First-principles data

1. ZnSnO3 in No. 12: PBE+D3(BJ) m_e* 0.16 mₑ
2. ordered Sn0.25Si0.75O2 in No. 12: mBJ m_e* 0.40 mₑ
3. TlF-I: GGA-PBE m_e* 0.35 mₑ
4. PbSnCl4 in Pmn21: r2SCAN+rVV10 m_e* 0.87 mₑ